DFT results

[r2SCAN with semicore states] amorphous InGaZnO4 with a low mass density of 5.24 g cm⁻³, O atom (bonded to 1 In, 1 Ga and 1 Zn at 1.88 to 2.01 Å), defect-free, quenched sample 2 (remark: such values missed their lab check; a learned potential made the glass): nuclear quadrupole coupling constant C_Q of ¹⁷O = -4.49 MHz
[DFT-r2SCAN] amorphous In-Ga-Zn oxide (In:Ga:Zn = 2:1:2), O atom (of a hydroxyl; neighbours Zn at 1.96 Å (which has 3 O), Ga at 1.96 Å (5 O), Zn at 2.24 Å (5 O); H at 1.004 Å; 1.0 Å from the defect) at interstitial H (charge -1; as a hydroxyl; nearest metals Ga at 2.4 Å, Zn at 2.4 Å, Zn at 2.6 Å, Zn at 2.7 Å and Zn at 2.9 Å) (remark: such values missed their lab check; a learned potential made the glass; metals trap two of the electrons, and in HSE06 such forms are almost never as stable as charge +1; includes a lasting rearrangement of the glass; the sign means little, as η is near 1): nuclear quadrupole coupling constant C_Q of ¹⁷O = -4.39 MHz, quadrupolar asymmetry parameter η_Q = 0.98
[HSE06 on r2SCAN geometries] amorphous In-Ga-Zn oxide (In:Ga:Zn = 1:1:4), O atom (bonded to 1 In and 3 Zn; 3.81 Å from the defect) at an O vacancy holding one H (charge +1; as H on metal; the missing O was bonded to 1 In, 1 Ga and 1 Zn; nearest metals In at 1.8 Å, Zn at 2.5 Å, Ga at 2.6 Å, In at 3.2 Å and Zn at 3.4 Å) (remark: such values missed their lab check; a learned potential made the glass; the sign means little, as η is near 1): nuclear quadrupole coupling constant C_Q of ¹⁷O = -2.61 MHz
[HSE06 on r2SCAN geometries] amorphous In-Ga-Zn-O (In:Ga:Zn = 3:1:2), O atom (bonded to 2 In and 1 Ga; 3.24 Å from the defect) at an O vacancy holding one H (charge -1; as H on metal; the missing O was bonded to 2 In and 1 Ga; nearest metals In at 2.0 Å, In at 2.3 Å, Ga at 2.4 Å, Ga at 3.0 Å and Zn at 3.5 Å) (remark: such values missed their lab check; a learned potential made the glass; metals trap two of the electrons, and in HSE06 such forms are almost never as stable as charge +1): nuclear quadrupole coupling constant C_Q of ¹⁷O = 6.71 MHz
[HSE06 on r2SCAN geometries] amorphous In-Ga-Zn oxide (In:Ga:Zn = 4:1:1), O atom (bonded to 2 In and 1 Ga at 1.85 to 2.12 Å), defect-free, quenched sample 3 (remark: such values missed their lab check; a learned potential made the glass): nuclear quadrupole coupling constant C_Q of ¹⁷O = 5.56 MHz
[HSE06 on r2SCAN geometries] amorphous In-Ga-Zn-O (In:Ga:Zn = 5:1:6), O atom (bonded to 1 In and 3 Zn; 2.77 Å from the defect) at interstitial H (charge -1; as a hydroxyl; nearest metals Zn at 2.4 Å, Zn at 2.5 Å, In at 2.7 Å, Zn at 2.9 Å and Zn at 3.3 Å) (remark: such values missed their lab check; a learned potential made the glass; it may ionize in a larger cell; metals trap two of the electrons, and in HSE06 such forms are almost never as stable as charge +1): nuclear quadrupole coupling constant C_Q of ¹⁷O = 1.54 MHz
[LAK on r2SCAN geometries] amorphous In-Ga-Zn-O (In:Ga:Zn = 1:3:6), O atom (bonded to 1 In and 3 Zn; 3.27 Å from the defect) at an O vacancy (charge +2; the missing O was bonded to 1 Ga and 3 Zn; nearest metals Ga at 2.1 Å, Zn at 2.4 Å, Zn at 2.4 Å, Zn at 2.6 Å and Zn at 2.9 Å) (remark: such values missed their lab check; a learned potential made the glass; includes a lasting rearrangement of the glass): nuclear quadrupole coupling constant C_Q of ¹⁷O = 1.88 MHz
[DFT-r2SCAN] amorphous In-Ga oxide (In:Ga = 3:1), O atom (bonded to 3 In and 1 Ga; 3.76 Å from the defect) at an O vacancy (charge +2; the missing O was bonded to 3 In; nearest metals In at 2.2 Å, In at 2.3 Å, In at 2.3 Å, In at 3.6 Å and In at 3.6 Å) (remark: such values missed their lab check; a learned potential made the glass): nuclear quadrupole coupling constant C_Q of ¹⁷O = 2.36 MHz, quadrupolar asymmetry parameter η_Q = 0.29
[HSE06 on r2SCAN geometries] amorphous In-Ga-Zn-O (In:Ga:Zn = 2:3:1), O atom (bonded to 1 In and 2 Ga; 2.83 Å from the defect) at an O vacancy (charge 0; the missing O was bonded to 1 In and 2 Ga; nearest metals Ga at 1.5 Å, Ga at 1.5 Å, In at 2.3 Å, Ga at 2.7 Å and Ga at 3.5 Å) (remark: such values missed their lab check; a learned potential made the glass; the sign means little, as η is near 1): nuclear quadrupole coupling constant C_Q of ¹⁷O = 3.90 MHz
[DFT-r2SCAN] amorphous In-Ga-Zn-O (In:Ga:Zn = 3:1:1), O atom (bonded to 2 In, 1 Ga and 1 Zn; 3.92 Å from the defect) at interstitial H (charge -1; as H on metal; nearest metals In at 1.9 Å, In at 2.1 Å, In at 2.9 Å, In at 3.2 Å and In at 3.7 Å) (remark: such values missed their lab check; a learned potential made the glass; usually not the lowest form at this charge; includes a lasting rearrangement of the glass): nuclear quadrupole coupling constant C_Q of ¹⁷O = 3.05 MHz, quadrupolar asymmetry parameter η_Q = 0.45
[DFT-r2SCAN] amorphous In-Ga-Zn-O (In:Ga:Zn = 2:1:1), O atom (bonded to 2 In and 1 Ga; 3.41 Å from the defect) at interstitial H (charge +1; as a hydroxyl; nearest metals Zn at 2.3 Å, In at 2.6 Å, In at 2.7 Å, In at 2.9 Å and In at 2.9 Å) (remark: such values missed their lab check; a learned potential made the glass): nuclear quadrupole coupling constant C_Q of ¹⁷O = 5.10 MHz, quadrupolar asymmetry parameter η_Q = 0.75
[LAK on r2SCAN geometries] amorphous indium-zinc oxide (5:1 In:Zn), O atom (bonded to 4 In; 3.42 Å from the defect) at an O vacancy holding one H (charge -1; as H on metal; the missing O was bonded to 3 In; nearest metals In at 1.9 Å, In at 2.0 Å, In at 2.4 Å, In at 2.7 Å and Zn at 4.0 Å) (remark: such values missed their lab check; a learned potential made the glass; the structure isn't a minimum in HSE06; it may ionize in a larger cell; metals trap two of the electrons, and in HSE06 such forms are almost never as stable as charge +1): nuclear quadrupole coupling constant C_Q of ¹⁷O = 1.14 MHz